First-principles data

ordered Hg0.5Zn0.5Te in I-42d, No. 122, (110) slab, d_slab = 13.4 Å by SevenNet-0 (machine-learned potential) → γ_surf 0.1 J/m2
RbAgAu2Se2 in C2/m by SG4 → compression modulus 12 GPa
Pb3SSe2 in C2/c, No. 15 by hybrid DFT (HSE06) (remark: doubtful) → direction-averaged hole mass mh (harmonic mean) 0.142 m_e
V4MoPt5 in P4/mmm, No. 123, (101) slab, d_slab = 10.6 Å by DFT-PBEsol → work function Φ 4.6 eV
Y2OS2 in P2_1/c, No. 14, (001) slab, d_slab = 10.1 Å by r²SCAN+rVV10 → calculated lowest direct bandgap 3.019 eV
TaCo2Al5 in I4/mmm, No. 139, neutral tantalum-site vacancy (V(Ta)), 40-atom simulation cell, with respect to the elemental phases by SevenNet-0 (machine-learned potential) → formation energy E_f 1.4 eV
CrHfCN in Cm, No. 8, substitutional vanadium on the chromium site, site fraction 1/8 by DFT (r2SCAN) (remark: doubtful: the moment doesn't fit the electron count, so bands are partly filled on this k-mesh) → net spin magnetic moment per cell 1.188 μB, maximum spin magnetic moment on a single atom 2.393 μB
In6Ga2P3As5 in P1, No. 1, neutral gallium-on-phosphorus antisite defect (Ga(P)) (next to 2 Ga and 2 In), 32-atom supercell by DFT-PBEsol (remark: doubtful) → net spin magnetic moment per cell 0.304 μB, maximum spin magnetic moment on a single atom 0.032 μB
CsRbOsO4 in I-4 by DFT-PBEsol → Voigt–Reuss–Hill shear modulus 3.34 GPa, Young's modulus (Voigt–Reuss–Hill average) 9.33 GPa, single-crystal elastic constant C11 26.32 GPa, single-crystal elastic constant C12 12.21 GPa, single-crystal elastic constant C13 11.14 GPa
Ba4Mg4Pb3Ge in I4mm, No. 107 by DFT-PBEsol → density of states N(E) averaged over approximately EF ± 0.4 eV 0.271 states/eV per atom, Voigt–Reuss–Hill shear modulus 20.65 GPa, Young's modulus (Voigt–Reuss–Hill average) 50.90 GPa, frequency of the highest optical mode at Γ in the computed cell 232.5 1/cm, enthalpy of mixing ΔH_mix from the P4/nmm end members BaMgPb and BaMgGe 11.66 meV/atom, isotropic Poisson ratio (VRH) 0.233
Ag5Cu in P-3m1, (11-20) surface, 8.5 Å film by LDA (VWN) (remark: doubtful) → density of states N(E) averaged over approximately EF ± 0.2 eV 0.217 states/eV per atom
Hf2Nb2VC5 in R-3m, No. 166, substitutional tantalum on the niobium site (Ta(Nb)), site fraction 1/8 by DFT (r2SCAN) (remark: doubtful: the cells may differ in a second way, such as a distortion that only some of them made, so their differences needn't come from the stated change) → density of states N(E) averaged over approximately EF ± 0.4 eV 0.267 states/eV per atom
Sr4Zn in I4/mmm, Cu substituting for Zn, 1 in 5 by DFT-PBEsol → substitutional energy 0.6 eV
YAgAl4Ge2 in R-3m, No. 166, (10-10) slab, d_slab = 6.1 Å by hybrid DFT (HSE06) (remark: doubtful: it includes the strain energy of another functional's geometry) → γ_surf 1.2 J/m2
Ti2Nb2Mo5 in Immm, No. 71 by DFT (r2SCAN) → density of states N(E) averaged over approximately EF ± 0.4 eV 0.921 states/eV per atom, enthalpy of mixing ΔH_mix from the I4/mmm end members Nb4Mo5 and Ti4Mo5 5.959 meV/atom
MgYNi2Si2 in P-3m1, (10-10) surface, 7.0 Å film by r²SCAN+rVV10 → work function Φ 4.7 eV
WPt4Cu3 in I4/mmm, No. 139, (100) slab, d_slab = 9.7 Å by BEEF-vdW (remark: doubtful: it includes the strain energy of another functional's geometry) → γ_surf 2.0 J/m2
LiScNiSi in F-43m, No. 216, neutral nickel-site vacancy (V(Ni)), 32-atom simulation cell, with respect to the elemental phases by vdW-DF2 → formation energy E_f 1.6 eV
K2Sn2S5 in C2/c, As substituting for S (site 1 of 3), 1 in 20 by r²SCAN+rVV10 → calculated largest Eg near the Fermi energy 0.921 eV, calculated occupied-unoccupied gap 0.851 eV [experimental value: undoped K2Sn2S5 (monoclinic, C2/c): band gap = 2.36 eV]
MgCd2ZnTe4 in R3m, No. 160 by DFT (r2SCAN) → lattice parameter a 4.538 Å, cell length c 44.64 Å
TiPt4 in Imma, No. 74 by DFT-PBEsol → lowest zone-center optical phonon frequency (negative if imaginary) 54.06 1/cm
MgAgCuIn in F-43m, No. 216, substitutional gallium on the indium site (Ga(In)), site fraction 1/8 by DFT-PBEsol → density of states N(E) averaged over approximately EF ± 0.4 eV 0.229 states/eV per atom
Ta8Nb in I4/mmm, neutral O interstitial, 27-atom cell by DFT-PBEsol → density of states N(E) averaged over approximately EF ± 0.4 eV 1.102 states/eV per atom
Pb4Cd2S3Se3 in C2/m, No. 12, (010) slab, d_slab = 6.2 Å by MS1 → work function Φ 4.3 eV